DFT results

| Formula | Space group | System | Theory | Remark | Result |
|---|---|---|---|---|---|
| γ2-Al₈Mn₅ | - | - | DFT-r2SCAN | - | magnetic moment 0.28 μB per atom |
| Fe₃MnSi₄ | R3 | - | DFT-r2SCAN | - | atomic volume 11.1 A^3/atom |
| Mo₂N₄P | R3̄m | - | r²SCAN+rVV10 | the magnetic order is undecided | maximum local magnetic moment 0.61 μ_B; saturation magnetization 0.00 T; absolute spin polarisation at the Fermi level 0.00 %; energy advantage of parallel spin alignment over the best alternative arrangement -2.8 meV per magnetic atom |
| C₃Cr₄Nb₂ | Pmma | - | DFT-r2SCAN | - | ΔEf -0.22 eV atom⁻¹ |
| NiTiW₂ | P2₁/m | - | DFT-r2SCAN | - | crystallographic density Dx 13.51 g/cm³; decomposition energy (negative if stable) 24 meV per atom; cohesive energy per atom 6.51 eV atom⁻¹; density of states at the Fermi energy 0.45 per eV per atom |
| Cu₃Mo | Pbcm | - | DFT-r2SCAN | - | crystallographic density Dx 9.41 g/cm³; decomposition energy (negative if stable) 54 meV per atom; cohesive energy per atom 4.27 eV atom⁻¹; density of states at the Fermi energy 0.43 per eV per atom |
| Fe2RuO5 | P-3c1 | - | r²SCAN+U | - | maximum local magnetic moment 3.91 μ_B; saturation magnetization 0.00 T; absolute spin polarisation at the Fermi level 0.00 % |
| O₆SiTi₃ | Cmcm | - | r²SCAN+U | - | maximum local magnetic moment 0.96 μ_B; saturation magnetization 0.00 T; energy advantage of parallel spin alignment over the best alternative arrangement -90.6 meV per magnetic atom |
| InMnSi | P2₁ | - | DFT-r2SCAN | - | crystallographic density Dx 6.50 g/cm³; cohesive energy per atom 3.62 eV atom⁻¹; density of states at the Fermi energy 0.34 per eV per atom |
| HgSe2 | Pa-3 | (511) surface | r²SCAN+rVV10 | perhaps lowered by a distortion | surface energy γ 0.34 J/m^2 |
| Al₂CoMn | P4₂/mmc | - | DFT-r2SCAN | - | crystallographic density Dx 5.58 g/cm³; decomposition energy (negative if stable) 44 meV per atom; cohesive energy per atom 4.17 eV atom⁻¹; density of states at the Fermi energy 0.39 per eV per atom |
| In₂O₆Ru | P321 | - | DFT-r2SCAN | - | crystallographic density Dx 6.51 g/cm³; decomposition energy (negative if stable) 52 meV per atom; cohesive energy per atom 4.51 eV atom⁻¹; density of states at the Fermi energy 0.28 per eV per atom |
| LaMnHfO5 | P4/nmm | - | r²SCAN+U | - | crystallographic density Dx 6.15 g/cm³; decomposition energy (negative if stable) 194 meV per atom |
| BaF₆SrTi | P4/nmm | - | r²SCAN+U | - | crystallographic density Dx 4.33 g/cm³; decomposition energy (negative if stable) 163 meV per atom |
| Be₂Cu | P3̄m1 | - | DFT-r2SCAN | - | bulk modulus 147 GPa |
| post-perovskite MgGeO3 | Cmcm | - | DFT-r2SCAN | - | magnetic moment 0.00 μB per atom |